When magnesium-site antimony (next to 3 Se and 1 Te) in Mg<sub>2</sub>Cd<sub>4</sub>Se<sub>3</sub>Te<sub>3</sub> (space group Cm) (1 in 6) is calculated with PBEsol, the ΔE<sub>sub</sub> is 3.3 eV. When a (110) film of Ca<sub>2</sub>Pd<sub>2</sub>In<sub>3</sub> (about 8 Å thick (on the ordered crystal's own axes), with Ba for the outermost Ca) is calculated with HSE06 (remark: doubtful), the density of states within about 0.2 eV of the Fermi energy is 0.414 states/eV per atom.